DFT results

RaCd2V2O8 (space group I41/acd) by r2SCAN+U => shear modulus G 32 GPa, modulus of elasticity in tension 84 GPa
Cu8Ga7OsO16 (space group P1) by r2SCAN meta-GGA => shear modulus G 36 GPa, modulus of elasticity in tension 98 GPa
AlBe2Ru2 (space group I4/mmm) by r2SCAN meta-GGA => shear modulus G 67 GPa, modulus of elasticity in tension 180 GPa
WIn7Ag8Te8Se8 (space group C2) by r2SCAN+rVV10 => shear modulus G 12 GPa, modulus of elasticity in tension 33 GPa
NbAsTe (space group Immm) by r2SCAN meta-GGA => shear modulus G 57 GPa, modulus of elasticity in tension 142 GPa
Co2ZnSi (space group P4/mmm) by r2SCAN meta-GGA => shear modulus G 107 GPa, modulus of elasticity in tension 273 GPa
PdHgCs2Br6 (space group I4/mmm) by r2SCAN+rVV10 => shear modulus G 10 GPa, modulus of elasticity in tension 26 GPa
Ir2La4Te (space group R-3m) by r2SCAN+D4 => shear modulus G 21 GPa, modulus of elasticity in tension 54 GPa